Computed values

rev-vdW-DF2 run on SeS [P1], at 6 GPa (remark: doubtful: it relaxed to a cell whose proportions differ from the given one's by over 8%) finished: hole mass (harmonic mean over directions) = 0.188 m_e
LAK run on MgAl2SiO6 [R3] finished: theoretical band gap = 7.3 eV
LAK run on MgLa2NbO6 [R-3] (remark: doubtful: a missing or small moment may come from starting with too little spin, or none) finished: theoretical band gap = 0.0 eV
SevenNet-0 (machine-learned potential) run on Cr2Te3 [R-3, No. 148] finished: elastic constant C44 = 24.61 GPa, Poisson's ratio (Hill average) = 0.271, longitudinal speed of sound in a polycrystal = 3.153 km/s, transverse speed of sound in a polycrystal = 1.766 km/s, elastic Debye temperature = 199.6 K
PET-MAD-S 1.6 (machine-learned potential) run on RbIF6 [R-3m, No. 166] finished: bulk modulus = 18 GPa
PBEsol run on OsMn2Al3 [P4/mmm, No. 123] finished: magnetic moment = 0.7 μB/atom
TM run on MgPtNiIn [F-43m, No. 216], at 8 GPa finished: theoretical band gap = 0.0 eV
HSE06 run on MgPb3S3Se [R3m, No. 160] finished: theoretical smallest direct gap = 1.147 eV, median energy of the optical transitions = 3.752 eV